DFT results

| Formula | Symmetry | Case | Theory | Remark | Isotropic on-site force constant of Se [eV/Å²] |
|---|---|---|---|---|---|
| C | Fd-3m | substitutional Se, defect charge of +2 | HSE06 | from a small supercell, whose images affect the defect strongly | 55.0 |